Simulation summary

Crystal & Space group & System & Theory & Remark & Result & experiment \\
\hline
Gd$_{3}$ScS & Pm$\bar{3}$m & - & MACE-MPA-0 (machine-learned potential) & - & bulk modulus 44 GPa & - \\
Y$_{6}$TeO$_{12}$ & R$\bar{3}$ & - & mBEEF & doubtful: it includes the strain energy of another functional's geometry & formation energy -3.48 eV per atom & - \\
CaCdO2 & R-3m & - & LDA & - & hole mass (harmonic mean over directions) 0.731 m_e; shear modulus (Hill average) 61.22 GPa; Young's modulus (Hill average) 160.2 GPa; elastic constant C11 236.7 GPa; elastic constant C12 101.4 GPa & - \\
Ba$_{5}$Sb$_{4}$ & Cmce & - & r2SCAN & - & volume 41.6 Å³ per atom & - \\
double perovskite Sr$_{2}$AlNbO$_{6}$ & - & +0.8% [110] uniaxial strain & PBEsol & - & static dielectric constant 28.9 & unstrained Sr2AlNbO6 (Fm-3m): static permittivity = 25 (ceramic, microwave frequency) \\
CV$_{2}$ & P$\bar{3}$m1 & - & HSE12 & - & calculated band gap 0.00 eV & VC0.5 (alloy, orthorhombic, Pbcn): band gap = 0 eV (a metal, no gap) \\
Ca$_{2}$HgO$_{3}$ & R$\bar{3}$m & - & PBEsol & - & volume 15.7 Å³ per atom & - \\
Mg$_{2}$Hg$_{3}$Se$_{3}$Te$_{2}$ & R3m & (0001) in-plane biaxial strain of -1.5% & r2SCAN & - & lattice constant a 4.379 Å; lattice constant c 54.56 Å; density 6.282 g/cm³; mean distance to the nearest neighbour 2.658 Å; shortest distance from Se to its first shell of neighbours 2.567 Å; longest distance from Se to its first shell of neighbours 2.688 Å & - \\
wurtzite GaAs & P63mc & +1.5% biaxial strain in the (11-20) plane & LDA & - & lowest optical phonon at the zone centre (negative if imaginary) 57.18 cm⁻¹ & - \\
MoTeSe & Cm & - & rVV10 & - & formation energy -0.37 eV per atom & - \\
Hf$_{2}$RuCu & P4/mmm & - & PBEsol & - & lowest optical phonon at the zone centre (negative if imaginary) 86.66 cm⁻¹; resistivity from phonons at 300 K (in the basal plane) 33.33 μΩ cm; resistivity from phonons at 300 K (along c) 32.88 μΩ cm; electron-phonon coupling constant λ 0.647; electrons' mean free path at 300 K 4.426 nm & - \\
BaSr$_{3}$Cl$_{4}$Br$_{4}$ & I4mm & - & PBEsol & - & shear modulus (Hill average) 12.27 GPa; Young's modulus (Hill average) 32.80 GPa; highest zone-centre vibration of the computed cell 181.8 cm⁻¹; energy of mixing from SrClBr and BaClBr in the P4/nmm structure 4.431 meV/atom; Poisson's ratio (Hill average) 0.337; longitudinal speed of sound in a polycrystal 3.596 km/s & - \\